formula  symmetry  system  method  remark  result
amorphous InZnO_x (In/Zn = 1/1)  -  Zn atom (neighbours O at 1.98, 2.00, 2.01, 2.08 and 2.47 Å; H at 1.70 Å; nearest metal Zn at 2.89 Å; 1.7 Å from the defect) at interstitial H (charge 0; as H on metal; nearest metals Zn at 1.7 Å, In at 2.1 Å, In at 2.4 Å, In at 3.0 Å and In at 3.3 Å)  LAK on r²SCAN geometries  a learned potential made the glass; the structure isn't a minimum in HSE06; this form is never the stable one in HSE06  s-channel spin population in the atom's projector augmented-wave sphere -0.015 electrons; p contribution to the atom's net spin in its projector augmented-wave (PAW) sphere -0.011 electrons; d-projected spin population within the atomic PAW sphere 0.111 electrons
SiO2(101) (α-cristobalite, 4.9 single silanols/nm²)  -  band of the O-C stretch of CH3 bonded to O (mixed with the skeletal bend at Si bonded to C and three O; 2 modes per cell) at the reacting site after the step O-H* + SiPh(OMe)3 → O-SiPh(OMe)2* + MeOH, simulation cell of 1.6 nm²  rev-vdW-DF2  the product may have lower forms  avg. bond length (stretching bonds) 1.442 Å
CuAu-I Ga0.5Al0.5As  -  Ar interstitial, chemically ordered alloy, elemental reservoirs (Δμi = 0 for all species)  r²SCAN with HSE06 band edges  a lower state may be missing; not checked against measurements  midgap formation energy 4.69 eV; q minimizing the formation energy E_f(q) at EF = Eg/2 above the VBM 0.00 e
an isolated pair of neutral P and Pb atoms  -  lowest electronic state found, relative to the separate atoms  scalar-relativistic PBE0  not checked against measurements  E_int at R = 0.7 Å 613.2 eV; E_int at R = 0.8 Å 373.8 eV; E_int at R = 0.9 Å 231.1 eV
amorphous WO3 with 4.1 × 10¹⁴ OH/cm² (model of W native oxide)  -  acetic acid adsorbed, supercell area of 1.46 nm²  ωB97M-V//r²SCAN+rVV10  not checked against measurements; one patch of a glass that a learned potential made  adsorption energy of the intact molecule, negative when bound -1.08 eV
interstitial H atom in the vicinity of the a-SiO2/a-InGaZnO4 interface  -  0.3 Å into the amorphous SiO2 from interface 2, bonded to 1 O in charge +1 and to 1 In + 1 Zn in charge -1, EF at the VBM of amorphous InGaZnO4, vs. H2 molecules  HISS  one site in one model; the H stays a proton, with its electrons on the stack's own atoms; a charge may be bound only by the small cell; not checked against measurements  formation energy for a defect charge of 0 0.55 eV
a-Al2O3 slab with 7.2 surface OH per nm²  -  reaction O-H* + GaMe3 → O-GaMe2* + CH4 (GaMe3 = trimethylgallium) at a full inhibitor layer of (dimethylamino)trimethylsilane (bound by SiMe3(NMe2) + H* → SiC3H9* + C2H7N; 2.7 per nm²), in-plane cell area 1.11 nm², pressure of the gas 10 Pa  transition-state theory on r²SCAN+rVV10  not checked against measurements; one patch of a glass that a learned potential made; the slab has a lower form; with estimated vibrations  log10(r_net / s⁻¹) per site at 150 °C, competing reactions neglected -5.6; log10(r_net / s⁻¹) per site at 250 °C, competing reactions neglected -4.9; log10(r_net / s⁻¹) per site at 350 °C, competing reactions neglected -4.4
chlorine substituting for oxygen in amorphous InGaZnO4 with a low density of 4.75 g/cm³  -  O site with Ga–O = 1.81 Å and In–O = 2.05, 2.21 Å before defect formation  HSE06 (relaxed in HSE06)  a learned potential made the glass; not checked against measurements; one site in one model; may include the glass's own relaxation; the ion has left its site, so it's more like an interstitial near a neutral vacancy  E_CBM - E(1+/1-) 0.28 eV
a-HfO2 slab with 6.7 surface OH per nm²  -  reaction C2H5O* + H2O → EtOH + OH* at a full inhibitor layer of ethanol (bound by EtOH + OH* → C2H5O* + H2O; 5.9 per nm²), in-plane cell area 1.19 nm², pressure of the gas 10 Pa  transition-state theory on r²SCAN+rVV10  this method missed its lab check on layers' densities and losses; one patch of a glass that a learned potential made; the reference surface relaxed to a lower form  log10(r_net / s⁻¹) per site at 150 °C, competing reactions neglected 3.7; log10(r_net / s⁻¹) per site at 250 °C, competing reactions neglected 4.2; log10(r_net / s⁻¹) per site at 350 °C, competing reactions neglected 4.0; log10(r_net / s⁻¹) per site at 450 °C, competing reactions neglected 3.7
wurtzite-structure ZnO with 12.5% cation-site occupancy by indium and 6.25% charge-compensating metal-site vacancies  -  stress-free, Zn39In6O48 SQS supercell, one configuration  r²SCAN+rVV10  not checked against measurements  electromechanical coupling coefficient k_t² 13.0 %
Pt(MeCp)Me3 adsorbed on Si(100)-(2×1), with one Cl on each dimer atom  -  molecular adsorption, coverage 0.85 nm⁻²  rev-vdW-DF2//r²SCAN+rVV10  not checked against measurements  E_ads (negative for stable adsorption) -0.46 eV
bare CoSi2(111), ending in a Si-Co-Si trilayer  -  surface Co atom (bonded to 7 Si, and to C of the adsorbate; 0.2 Å below the adsorbate-free surface's top heavy atom) beside intact adsorbed Mo(CO)6, coverage 0.91 per nm²  r²SCAN on r²SCAN+rVV10 geometries  at best metastable, as a reacted form is lower  ground-state QTAIM charge of Co -0.60 e; final-state Bader charge of Co, including the core-hole charge -0.43 e
a-In–Ga–Zn–O with cation ratio In:Ga:Zn = 1:4:1  -  O atom (bonded to 3 Ga; 3.18 Å from the defect) at interstitial H (charge +1; as a hydroxyl; nearest metals Ga at 2.5 Å, Ga at 2.5 Å, Ga at 2.7 Å, Ga at 2.7 Å and Ga at 2.8 Å)  LAK on r²SCAN geometries  such values missed their lab check; a learned potential made the glass  ¹⁷O quadrupolar coupling constant C_Q 5.40 MHz
β-silicon nitride  P63/m, no. 176  antisite Si on the N sublattice next to the O interstitial, charge 0, spin 1/2, on the N site with 3 Si at a mean 1.74 Å, about C1 symmetry, nucleus: Si with 1 O at 1.65 Å and 3 N at 1.70 to 1.81 Å, 2.64 Å from the atom with the most spin  PBEsol on HSE06 geometries  this charge is never the stable one; the isotropic part lacks core polarization  ²⁹Si a_iso 0.18 MHz; ²⁹Si anisotropic hyperfine parameter b (with A∥ = a + 2b) -3.06 MHz
an O vacancy with added N near the interface of amorphous Al2O3 on bixbyite In2O3(001)  -  7.3 Å into the bixbyite In2O3 from interface 1  DFT-r2SCAN  one site in one model; not checked against measurements  N binding energy at fixed charge state q = +2 (free-atom reference, positive = bound) 1.63 eV; N binding energy at fixed charge state q = +1 (free-atom reference, positive = bound) 2.59 eV; N binding energy at fixed charge state q = 0 (free-atom reference, positive = bound) 4.01 eV; E_bind(N) (isolated-atom reference, exothermic positive, EF at midgap of bixbyite In2O3) 1.84 eV; Eb vs. free N atom (EF = Ec of bixbyite In2O3, > 0 if bound) 3.88 eV
the reaction SiH3OH* → SiH3* + OH* on Mo(110)  -  -  harmonic transition-state theory on optB88-vdW//rev-vdW-DF2  the same calculation in rev-vdW-DF2 missed its lab check on barriers; it probably has a faster way to split  log10 of the rate constant of the forward reaction in s⁻¹ at 200 °C 6.4; log10 of the rate constant of the forward reaction in s⁻¹ at 300 °C 7.5; log10 of the rate constant of the forward reaction in s⁻¹ at 400 °C 8.3; log10 of the reverse rate coefficient in s⁻¹ per surface site at 300 °C, for unit coverages of the reacting species 4.6; log10 of the reactive sticking coefficient at 300 °C 0.0
atomic O adsorbed on θ-TaN(0001), with a full layer of NH in the places of the next N  -  coverage of 1.12 nm⁻²  RPA@PBEsol//r²SCAN+rVV10  not checked against measurements; an idealized termination; a bond of the surface opens  E_ads (negative for stable adsorption) -4.34 eV
ZnO (wurtzite), Mg content 41.7% of cation sites  -  stress-free, Zn28Mg20O48 SQS supercell, one configuration  DFT-HSE06  not checked against measurements  unit-cell parameter a 3.258 Å; unit-cell parameter c 5.170 Å
Er-doped rocksalt GaN with 4.17% of the cation sites substituted  -  stress-free, Ga46Er2N48 SQS supercell, one configuration  DFT (LDA)  the same calculation in HSE06 missed its lab check; 4f levels left out  computed Eg (counting any defect levels) 0.5 eV
zinc blende Si0.5Ge0.5  -  B-on-Ge substitution next to a Si vacancy, an ordered alloy, charge -1, spin 1, about C3v symmetry, nucleus: Si with 4 Ge at 2.40 to 2.41 Å, 6.17 Å from the atom with the most spin, mean of 3 alike  DFT-HSE06  the ground state is unsure  site spin magnetisation (Voronoi-cell integration) 0.012 electrons; net s-electron spin within the atom's projector augmented-wave sphere 0.001 electrons; l = 1 component of the spin population in the atom's PAW sphere 0.004 electrons
the gas-phase reaction Y(vinyl)Cl2 → YCl2 + vinyl  -  -  a collision-limit estimate on ωB97M(2)//PBE0-D3(BJ)  not checked against measurements  log₁₀ of the upper-bound high-pressure-limit rate coefficient in s⁻¹ at 200 °C -19.0; log₁₀ of the upper-bound high-pressure-limit rate coefficient in s⁻¹ at 300 °C -12.5; log₁₀ of the upper-bound high-pressure-limit rate coefficient in s⁻¹ at 400 °C -7.9
bare tungsten(110)  -  reaction MoCl5 → MoCl4* + Cl* at a full inhibitor layer of CF3COOH (bound by CF3COOH → C2OF3* + O* + ½ H2; 3.4 per nm²), supercell area of 1.48 nm²  optB88-vdW//r²SCAN+rVV10  not checked against measurements; from a constrained structure, not a true saddle  transition-state energy relative to the separated reactants -0.64 eV; transition-state destabilization by the inhibitor (positive if raised), inhibited minus uninhibited surface at their respective best sites 5.35 eV
a-In–Ga–Zn–O with cation ratio In:Ga:Zn = 2:1:2  -  In atom (with a share of the trapped electrons; neighbours O at 2.02, 2.08, 2.13 and 2.44 Å; nearest metal Zn at 2.72 Å; 2.02 Å from the defect) at an O vacancy (charge 0; the missing O was bonded to 1 In and 3 Zn; nearest metals Zn at 1.5 Å, Zn at 1.6 Å, In at 2.0 Å, Zn at 3.1 Å and Ga at 3.6 Å)  DFT-r2SCAN  such values missed their lab check, which had only other elements; a learned potential made the glass; the sign means little, as η is near 1  ¹¹⁵In quadrupolar coupling constant C_Q 192 MHz; EFG asymmetry parameter η 0.95
gaseous Fe(PF3)3⁺  -  quartet, cation of: tris(trifluorophosphine)iron  ωB97X-D3(BJ)  -  q_Hirshfeld(Fe) 0.16 e; Hirshfeld charge on each trifluorophosphine ligand 0.28 e; Hirshfeld ρs(Fe) 2.85; Hirshfeld spin population on each trifluorophosphine ligand 0.05
adsorbed CH3CH2CH2 on Ni–Si-terminated NiSi(010) (lattice constants ordered b < a < c)  -  -  RPBE//rev-vdW-DF2  the same calculation in rev-vdW-DF2 missed its lab check  formation energy referenced to gas-phase CH4 and H2 1.92 eV
isolated system of one neutral argon atom and one neutral krypton atom  -  lowest state found, φ defined by V(r) = (Z_1Z_2e²/4πε_0r)φ(r)  scalar-relativistic r²SCAN  this method missed its lab check on noble gases' repulsion below 80 eV  screening function at an interatomic distance of 1.1 Å 0.0110; screening function at an interatomic distance of 1.2 Å 0.00845; screening function at an interatomic distance of 1.3 Å 0.00664; screening function at an interatomic distance of 1.4 Å 0.00536; screening function at an interatomic distance of 1.5 Å 0.00437; screening function at an interatomic distance of 1.6 Å 0.00350
HfSiO4  I41/amd  Sn on Hf's site, charge 0, atom: Si with 4 O at 1.62 to 1.63 Å, 3.6 Å from the defect  r²SCAN ΔSCF  such values missed their lab check; the frozen core may make Si's shifts 10 to 20% too large  ΔEB(Si 2p) relative to the perfect crystal 0.07 eV; initial-state term of ΔEB(Si 2p) (defective minus perfect crystal) 0.08 eV; screening contribution to the Si 2p binding-energy shift with respect to the pristine crystal -0.01 eV
a-In–Ga–Zn–O with cation ratio In:Ga:Zn = 2:1:3  -  Ga atom (bonded to 4 O; to 5 O without the defect; 2.52 Å from the defect) at an O vacancy (charge +2; the missing O was bonded to 1 In, 1 Ga and 2 Zn; nearest metals Zn at 2.1 Å, Zn at 2.2 Å, In at 2.4 Å, Ga at 2.5 Å and In at 3.0 Å)  HSE06 on r²SCAN geometries  such values missed their lab check; a learned potential made the glass  ⁷¹Ga NMR quadrupolar coupling parameter C_Q -32.2 MHz
hydrogen-free a-SiOC containing 9 at.% carbon (Si42C10O64 cell)  -  reaction Si-C + HF → Si-F + H-C of one molecule with one Si-C bond, at one 1.98 Å bond picked for a low product, with the attacked Si bonded to 3 O and 1 C, and the leaving C to 4 Si at angles of 108°, 108° and 120° to the bond, before the molecule comes  r²SCAN+rVV10  the glass is a bond-switching model  net Bader charge of the silicon atom under attack 3.09 e; Bader charge q(C) of the leaving atom -2.77 e
isolated system of one neutral helium atom and one neutral lithium atom  -  lowest state identified, spin-unrestricted SCF  scalar-relativistic r²SCAN  -  expectation value of the total spin-squared operator S² at r = 2 Å 0.75; expectation value of the total spin-squared operator S² at r = 2.2 Å 0.75; expectation value of the total spin-squared operator S² at r = 2.4 Å 0.75; expectation value of the total spin-squared operator S² at r = 2.6 Å 0.75; expectation value of the total spin-squared operator S² at r = 2.8 Å 0.75; expectation value of the total spin-squared operator S² at r = 3 Å 0.75
H3O⁺-mediated hydrolysis of the Si–C bond of the SiC or SiCO model cluster Si(OH)3-CH2SiH3 in water  -  3 more waters included explicitly, 1 mol dm⁻³ etchant, proceeds dissociatively  PBE0-D3(BJ)/SMD//B3LYP-D4  this method missed its lab check; probably too high, as the hydronium must stay beside the bond  Gibbs free energy barrier at 25 °C (largest rise from the reactants or any preceding minimum) 153.4 kJ/mol; log10(k_Eyring/s⁻¹) per bond at 25 °C with 1 mol/L etchant -14.1
clean (0001) surface of ruthenium  -  Cl atom (bonded to B, and to Ru of the surface; one of 3 alike) of intact adsorbed BCl3, surface coverage 0.99 nm⁻²  RPBE ΔSCF on r²SCAN+rVV10 geometries  not checked against measurements; at best metastable, as a reacted form is lower  ΔBE(Cl 2p3/2) vs. Cl bonded to B in BCl3(g) (adsorbate-free surface work function Φ added) -2.62 eV